DFT results

Calculations on the band of the twist of CH2 bonded to two C (one mode per cell) at the reacting site after the step Si-H* + Si(nPr)(OMe)3 → Si-Si(nPr)(OMe)2* + MeOH on hydrogen-terminated silicon (100)-(2×1) with one hydrogen atom at each end of every dimer (simulation cell of 1.2 nm²) with GGA-PBEsol (remark: not checked against measurements; the product may have lower forms) yield an infrared band strength per cell for out-of-plane polarisation of 0.0 km/mol.
With r2SCAN+rVV10, we obtain for the band of the bend of CH bonded to two C and Hf (mixed with the rock of CH3 bonded to N; the 2nd highest in wavenumber of 5 such; 2 modes per cell) at the reacting site before the step O-Hf(C5H5)(NMe2)2* → O-HfH(C5H5)(NMe2)* + MeN=CH2 (earlier: HfCp(NMe2)3 binds at O-H and loses NMe2 as HNMe2) on α-cristobalite SiO2(101) with 4.9 single silanols per nm² (1.6 nm² cell) (remark: not checked against measurements) an infrared band strength per cell for out-of-plane polarisation of 2.4 km/mol.